dissociation of adsorbed CuI into Cu and I on the Al-terminated (001) surface of θ-CuAl2 at a precoverage of 21.9 Cu per nm² (surface cell area 1.46 nm²) was studied in RPBE//rev-vdW-DF2 (remark: the surface itself rearranges; the layer rearranges into a lower form than its reference; an adsorbed state may be short-lived; it may split as it lands; the layer has a lower arrangement that the search missed; the barrier may be far too high, as the path may not begin at the reactant's lowest pose; counts from the reactant's rearranged layer; the top may be too high, as its layer is in a higher form than the reactant's; the layer is metastable; the top lies below the separated reactants or products), where its E_TS − E_IS, with the adsorbed reactant as initial state equals 0.79 eV.
Within rev-vdW-DF2, the reaction Ni(CH2CHCH2)(Cp)* → Ni(CH2CHCH)(Cp)* + H* on Ni/Si-terminated NiSi(111) precovered with 2.6 N(CH3)2 per nm² (surface cell area 1.16 nm²) (remark: this method missed its lab check on clean surfaces' barriers; the layer rearranges into a higher form than its reference, and a lower one may exist; the barrier may be too low, as DFT didn't follow the whole path) is found to have an E_TS − E_IS, with the adsorbed reactant as initial state of 1.22 eV.
Within optB88-vdW//rev-vdW-DF2, cleavage of ZrBr2* into ZrBr* + Br* on a D0₂₃ ZrAl3(110) slab terminated by Al (remark: the same calculation in rev-vdW-DF2 missed its lab check; the saddle has no imaginary mode on a rigid slab) is found to have an E_TS − E_IS, with the adsorbed reactant as initial state of 0.59 eV.
Within rev-vdW-DF2, the reaction Al(CH3CH(CH2)CH3)2(Me-amd)* → Al(CH3CH(CH2)CH3)2* + Me-amd* on Al-terminated NiAl(100) (Me-amd: N,N'-dimethylacetamidinate) (remark: this method missed its lab check) is found to have an E_TS − E_IS, with the adsorbed reactant as initial state of 0.57 eV and an apparent activation energy relative to the gas-phase reactant of -2.51 eV.
Within optB88-vdW//rev-vdW-DF2, the reaction H2O2* → 2 OH* on Ir(111) precovered with 2.9 CH2CHCH2 per nm² (1.03 nm² cell) (remark: the same calculation in rev-vdW-DF2 missed its lab check on clean surfaces' barriers) is found to have an E_TS − E_IS, with the adsorbed reactant as initial state of 0.11 eV and a reverse reaction barrier with respect to separately adsorbed products of 2.73 eV.
the reaction MoH2Cp2* → MoH2(cyclo[CCHCHCHCH])(Cp)* + H* on Mo(110) precovered with 1.7 (Cp) per nm² (surface cell area 1.75 nm²) was studied in optB88-vdW//rev-vdW-DF2 (remark: the same calculation in rev-vdW-DF2 missed its lab check on clean surfaces' barriers; an adsorbate's ring lies on the surface, and has nearly left its metal), where its E_TS − E_IS, with the adsorbed reactant as initial state equals 1.00 eV.
the reaction Ni(CH2CHCH2)(Cp)* → Ni(CH2CCH2)(Cp)* + H* on Ni-terminated δ-Ni2Si(100) (axes b < a < c) was studied in optB88-vdW//rev-vdW-DF2 (remark: the same calculation in rev-vdW-DF2 missed its lab check; an adsorbate's ring lies on the surface, and has nearly left its metal; the barrier may be too low, as DFT didn't follow the whole path; DFT didn't follow the whole path), where its E_TS − E_IS, with the adsorbed reactant as initial state equals 1.65 eV.
the formation of AlH3* and N(CH3)3* from AlH3(N(CH3)3)* on the Ni2Al3(10-11) surface terminated by Al atoms was studied in optB88-vdW//rev-vdW-DF2 (remark: the same calculation in rev-vdW-DF2 missed its lab check; the barrier may be too low, as DFT didn't follow the whole path), where its E_TS − E_IS, with the adsorbed reactant as initial state equals 1.02 eV and its apparent activation energy relative to the gas-phase reactant equals -1.01 eV.
Within RPBE//rev-vdW-DF2, SiCl4* dissociation to SiCl3* + Cl* on the (111) face of Si-terminated CoSi2 carrying 1.8 PF3 per nm² (surface cell area 1.12 nm²) (remark: the reactant is unbound in this method, so this means little) is found to have an E_TS − E_IS, with the adsorbed reactant as initial state of 1.63 eV.
Within optB88-vdW//rev-vdW-DF2, the reaction C2H4* → 2 CH2* on Al/Cu-terminated η2-CuAl(001) (axes b < c < a) (remark: the same calculation in rev-vdW-DF2 missed its lab check; a much lower path may exist) is found to have an E_TS − E_IS, with the adsorbed reactant as initial state of 2.38 eV and an apparent activation energy relative to the gas-phase reactant of 0.90 eV.
the hfac (hexafluoroacetylacetonate) H-loss step Rh(hfac)(CO)2* → Rh(CF3C(O)CC(CF3)O)(CO)2* + H* on Rh(111) precovered with 15.9 Zn per nm² (1.57 nm² cell, hfac: hexafluoroacetylacetonate) was studied in optB88-vdW//rev-vdW-DF2 (remark: the same calculation in rev-vdW-DF2 missed its lab check on clean surfaces' barriers; the barrier may be too high, as the path starts above the reactants' lowest state), where its E_TS − E_IS, with the adsorbed reactant as initial state equals 2.71 eV, its apparent activation energy relative to the gas-phase reactant equals 1.52 eV and its change in transition-state energy from the clean surface, with both energies relative to the gas equals 3.44 eV.
the elementary step Ta(CH3)2(NH)Cl(ad) → Ta(CH3)(NH)Cl(ad) + CH3(ad) on ε-TaN(10-11) terminated by N atoms was studied in optB88-vdW//rev-vdW-DF2 (remark: the same calculation in rev-vdW-DF2 missed its lab check), where its E_TS − E_IS, with the adsorbed reactant as initial state equals 0.62 eV.
the dissociation of adsorbed N2H4 into 2 adsorbed NH2 on Ru(0001) with 9.8 preadsorbed CO per nm² (surface cell area 1.02 nm²) was studied in rev-vdW-DF2 (remark: this method missed its lab check on clean surfaces' barriers), where its E_TS − E_IS, with the adsorbed reactant as initial state equals 0.79 eV, its reverse reaction barrier with respect to separately adsorbed products equals 1.89 eV and its change in transition-state energy from the clean surface, with both energies relative to the gas equals -0.05 eV.
Within RPBE//rev-vdW-DF2, the reaction Al(EtCp)(CH3)2* → Al(CH3)2* + (EtCp)* on Al/Co-terminated CoAl(110) (remark: an adsorbate's ring lies on the surface, and has nearly left its metal; may include the slab's own magnetism; only an estimate, as no saddle converged; the top lies below the separated reactants or products) is found to have an E_TS − E_IS, with the adsorbed reactant as initial state of -0.11 eV.
Within optB88-vdW//rev-vdW-DF2, the conversion of adsorbed Hf(NH3)F2 to adsorbed Hf(NH2)(HF)F on the Hf/N-terminated HfN(100) surface (remark: the same calculation in rev-vdW-DF2 missed its lab check; the path's real top is probably higher; probably too high; only an estimate, as no saddle converged) is found to have an E_TS − E_IS, with the adsorbed reactant as initial state of 2.62 eV.
Within rev-vdW-DF2, the reaction AlH(Cp)* → Al(Cp)* + H* on Al/Ru-terminated RuAl(110) (remark: this method missed its lab check; an adsorbate's ring lies on the surface, and has nearly left its metal; the top lies below the separated reactants or products) is found to have an E_TS − E_IS, with the adsorbed reactant as initial state of 0.03 eV.
MoOCl4* → MoOCl3* + Cl* on the Si-terminated tetragonal MoSi2(112) surface with 6.5 CH3/nm² preadsorbed (surface cell area 1.24 nm²) was studied in rev-vdW-DF2 (remark: this method missed its lab check on clean surfaces' barriers; the surface itself rearranges; the layer rearranges into a higher form than its reference, and a lower one may exist; an adsorbed state may be short-lived; the layer has a lower arrangement that the search missed; the barrier may be too high, as the path starts above the reactants' lowest state; may include a further rebuilding of the surface), where its E_TS − E_IS, with the adsorbed reactant as initial state equals 0.60 eV.